We ran GGA-PBE on tetragonal LaIn$_{2}$Sn (P4/mmm) and found that its average volume per atom is 27.7 Å³/atom.
We ran GGA-PBE on orthorhombic MnFePtPd (Pmmm) (with the lattice vectors of MnFePtNi) and found that its electronic density of states near the Fermi level (within about 0.4 eV) is 0.770 states/eV per atom and its largest atomic spin magnetic moment is 3.102 μ_B.
We ran r2SCAN meta-GGA on monoclinic molybdenum dibromide dioxide (Cc) ([001], [010] shear strain component = +1.5%) and found that its average electron effective mass is 0.98 m_e.
We ran HSE03 on monoclinic Ge$_{2}$BiSbS$_{5}$ (Cm) (remark: doubtful) and found that its theoretical E$_{g}$ is 0.38 eV.